We ran HSE06 on a Sn_As center (site 2 of 2) in As2 Ga6 P3 Sb1 (Cm) (1 in 6) (remark: doubtful: it includes the strain energy of another functional's geometry) and found that its substitution energy is 2.1 eV.